{"compound": "Ti-doped polar orthorhombic HfO2 (Pca2₁) with Ti on 6.25% of cation sites", "system": "(111) film at -3% biaxial strain, one quasi-random Hf30Ti2O64 cell, lowest unconstrained path found for polarization reversal in 32 formula units", "method": "r²SCAN", "remark": "not checked against measurements; the path passes a structure below both polar states", "ferroelectric switching barrier [meV per formula unit]": 18.4}
{"compound": "polar orthorhombic (Pca21) ZrO2 with Sc on 6.25% of the cation sites and compensating vacancies on 1.56% of the O sites", "system": "(001) film at 0% biaxial strain, one quasi-random Zr30Sc2O63 cell, uniform polarization reversal with the polar and spacer layers swapping roles", "method": "r2SCAN+rVV10", "remark": "not checked against measurements", "ferroelectric switching barrier [meV per formula unit]": 35.9, "ΔE between final and initial polarization states, E_final − E_initial, with dopants kept on their original sites [meV per formula unit]": 12.4, "half of the polarisation reversal 2P_s along the c-axis [μC/cm2]": 49.2}
{"compound": "wurtzite GaN doped with 4.17% Er on the cation sites", "system": "stress-free, one quasi-random Ga46Er2N48 cell, uniform polarization reversal through the layered hexagonal structure", "method": "HSE06 on r2SCAN+rVV10 geometries", "remark": "not checked against measurements", "ferroelectric switching barrier [meV per formula unit]": 456.5}
{"compound": "wurtzite GaN doped with 8.33% Lu on the cation sites", "system": "(0001) film at -2% biaxial strain, one quasi-random Ga44Lu4N48 cell, uniform polarization reversal through the layered hexagonal structure", "method": "r2SCAN+rVV10", "remark": "not checked against measurements", "ferroelectric switching barrier [meV per formula unit]": 614.2, "ΔE between final and initial polarization states, E_final − E_initial, with dopants kept on their original sites [meV per formula unit]": 0.1, "half of the polarisation reversal 2P_s along the c-axis [μC/cm2]": 137.5}
{"compound": "polar orthorhombic (Pca21) Hf0.5Zr0.5O2 with Mg on 3.12% of the cation sites and compensating vacancies on 1.56% of the O sites", "system": "(111) film at 0% biaxial strain, one quasi-random Zr16Hf15MgO63 cell, uniform polarization reversal with the polar and spacer layers swapping roles", "method": "r²SCAN", "remark": "not checked against measurements", "ferroelectric switching barrier [meV per formula unit]": 56.4, "ΔE between final and initial polarization states, E_final − E_initial, with dopants kept on their original sites [meV per formula unit]": 17.7, "half of the polarisation reversal 2P_s along the c-axis [μC/cm2]": 48.2}
{"compound": "wurtzite Al0.75Sc0.25N co-doped with Zn (8.33% of cation sites) and Si (8.33% of cation sites)", "system": "stress-free, one quasi-random Al28Sc12Si4Zn4N48 cell, lowest unconstrained path found for polarization reversal in 48 formula units", "method": "LDA", "remark": "not checked against measurements", "ferroelectric switching barrier [meV per formula unit]": 66.6}
{"compound": "polar orthorhombic (Pca21) HfO2 with Ni on 6.25% of the cation sites and compensating vacancies on 3.12% of the O sites", "system": "stress-free, one quasi-random Hf30Ni2O62 cell, uniform polarization reversal through the tetragonal structure", "method": "PBEsol", "remark": "not checked against measurements; the tetragonal structure is distorted", "ferroelectric switching barrier [meV per formula unit]": 59.4, "ΔE between final and initial polarization states, E_final − E_initial, with dopants kept on their original sites [meV per formula unit]": 6.7, "half of the polarisation reversal 2P_s along the c-axis [μC/cm2]": 46.4}
{"compound": "wurtzite AlN co-doped with Mg (12.5% of cation sites) and Si (12.5% of cation sites)", "system": "stress-free, one quasi-random Al36Mg6Si6N48 cell, lowest unconstrained path found for polarization reversal in 48 formula units", "method": "HSE06 on r2SCAN+rVV10 geometries", "remark": "not checked against measurements", "ferroelectric switching barrier [meV per formula unit]": 75.3}
{"compound": "wurtzite AlN with Mg on 16.7% of the cation sites and Ta on 8.33% of the cation sites", "system": "(0001) film at -2% biaxial strain, one quasi-random Al36Mg8Ta4N48 cell, uniform polarization reversal through the layered hexagonal structure", "method": "PBEsol", "remark": "not checked against measurements", "ferroelectric switching barrier [meV per formula unit]": 438.2, "ΔE between final and initial polarization states, E_final − E_initial, with dopants kept on their original sites [meV per formula unit]": 6.3, "half of the polarisation reversal 2P_s along the c-axis [μC/cm2]": 136.6}
{"compound": "Ce-doped polar orthorhombic HfO2 (Pca2₁) with Ce on 6.25% of cation sites", "system": "(111) film at 0% biaxial strain, one quasi-random Hf30Ce2O64 cell, lowest unconstrained path found for polarization reversal in 32 formula units", "method": "LDA", "remark": "not checked against measurements", "ferroelectric switching barrier [meV per formula unit]": 54.5}
{"compound": "polar orthorhombic (Pca21) Hf0.5Zr0.5O2 with Ca on 6.25% of the cation sites and compensating vacancies on 3.12% of the O sites", "system": "stress-free, one quasi-random Hf15Zr15Ca2O62 cell, uniform polarization reversal with oxygen crossing the cation planes, through Pbcm", "method": "LDA", "remark": "not checked against measurements", "ferroelectric switching barrier [meV per formula unit]": 142.4, "ΔE between final and initial polarization states, E_final − E_initial, with dopants kept on their original sites [meV per formula unit]": 1.1, "half of the polarisation reversal 2P_s along the c-axis [μC/cm2]": 64.2}
{"compound": "wurtzite GaN doped with 16.7% La on the cation sites", "system": "(0001) film at +3% biaxial strain, one quasi-random Ga40La8N48 cell, lowest unconstrained path found for polarization reversal in 48 formula units", "method": "r2SCAN+rVV10", "remark": "not checked against measurements", "ferroelectric switching barrier [meV per formula unit]": 60.0}